Calculated properties

Within r2SCAN+rVV10, Zn₂BeCl₆ (C2/c, monoclinic) is found to have a ΔHf of -1.5 eV atom⁻¹.

Within r2SCAN, La₂Mn₂Ni₁₅ (R-3m, rhombohedral) is found to have a number of electrons in occupied 5d states per La atom of 2.6, a lanthanum 5d band centre (filled states only, Fermi level at zero) of -2.87 eV, a number of electrons in occupied 4f states per La atom of 0.2, a lanthanum 4f band centre (filled states only, Fermi level at zero) of -1.88 eV, a number of electrons in occupied 3d states per Mn atom of 5.6 and a manganese 3d band centre (filled states only, Fermi level at zero) of -2.92 eV.